compound  case  theory  remark  stable charge state q at EF = EV (amorphous InGaZn₄O₇) [e]  thermodynamically stable charge state for EF at the a-InGaZn₄O₇ CBM [e]
V_Zn–H complex near the a-Al₂O₃/a-InGaZn₄O₇ interface  2.4 Å into the a-InGaZn₄O₇ from interface 1  r2SCAN  one site in one model; shallow levels aren't counted  0.00  -1